Simulation summary

| crystal | space group | system | theory | remark | enthalpy of formation [eV per atom] |
|---|---|---|---|---|---|
| Pd3Mg7 | Im-3m | - | DFT-PBEsol | - | -0.40 |
| LaPt2SbAs | P4/nmm | - | DFT-HSE06 | - | -1.14 |
| MgCdZn4Te6 | P3m1 | - | DFT (LDA) | - | -0.33 |
| Y3Zn2Ga | P-3m1 | - | r2SCAN+SOC | - | -0.51 |
| BaCaAsBr | No. 166 | - | DFT-HSE06 | doubtful: it includes the strain energy of another functional's geometry | -1.76 |
| U2PN2 | I4/mmm | - | DFT-PBEsol | - | -1.25 |
| SrMg2Pd | No. 63 | - | MACE-MPA-0 (machine-learned potential) | - | -0.47 |
| ordered Cd0.5Zn0.5Te | No. 39 | - | PET-OMat-S (machine-learned potential) | - | -0.46 |
| SrHgAs | P-6m2 | - | vdW-DF | - | -0.67 |
| TaPt2S3Se3 | No. 8 | - | rev-vdW-DF2 | - | -0.56 |
| Zr2PtNi3In2 | No. 115 | - | DFT-HSE06 | - | -0.60 |
| TaNb2S3Se3 | Cm | - | r2SCAN+D3(BJ) | doubtful: it includes the strain energy of another functional's geometry | -1.12 |
| Ir5CuAl4 | No. 123 | - | MACE-MPA-0 (machine-learned potential) | - | -0.74 |
| LiMnBiO | Pmma | - | WC | - | -0.96 |
| Y2Au2ZnHg2 | No. 2 | P-1 site ordering, fraction of unlike pairs = 75% | PET-MAD-S 1.6 (machine-learned potential) | - | -0.60 |
| Na3VTe4 | No. 160 | - | DFT-r2SCAN | - | -0.74 |